Crystal, Space group, Functional, Remark, Lowest zone-center optical phonon frequency (negative if imaginary) [1/cm]
ordered Cd0.4Hg0.2Zn0.4S, R3m, MACE-MPA-0 (machine-learned potential), -, 22.43
CuGaSSe, Cc, SevenNet-l3i5 (machine-learned potential), -, 65.47
Ti-Co-Ni-Al compound TiCoNiAl, P4mm, PET-OMat-S (machine-learned potential), -, 157.3
SnGe2SeTe2, P3m1, DFT-PBE, -, 48.37
ordered In0.5Ga0.5Sb, P3m1, PET-OMAD-S (machine-learned potential), -, 33.92
Fe-Pt-Ni compound FePtNi2, Imma, MACE-MPA-0 (machine-learned potential), -, 74.86
Ni3Sn2Sb2 (nickel tin antimonide), C2/m, DFT-PBEsol, -, 94.13
ordered In0.8Ga0.2As, Imm2, SevenNet-0 (machine-learned potential), -, 44.85
ordered RuP0.5As0.5, Pmn2_1, PET-MAD-S 1.6 (machine-learned potential), -, 94.33
CdHgZnS3 (cadmium mercury zinc sulfide), Cm, DFT-PBE, -, 34.64
ordered Ga0.4Al0.6P0.8As0.2, R3m, DFT-PBEsol, -, 54.00
La2FeAlO6 (lanthanum iron aluminum oxide), R-3, MACE-MPA-0 (machine-learned potential), not the ground state, 33.35